full matrix elements in PBEsol, on HSE06's bands predicts that Ca2Ge3O8 [C2/m, #12] has a full-matrix-element electron mobility of 160 cm² V⁻¹ s⁻¹.
r²SCAN+U gives BiNi2InO6 [R3] a V/N of 11.6 Å^3/atom.
r2SCAN gives Al9Ni4Sc11 [Cmmm, #65] a theoretical energy band gap of 0.00 eV.
r2SCAN predicts that φ-Al10Mn3 has a formation energy per atom of -0.21 eV per atom.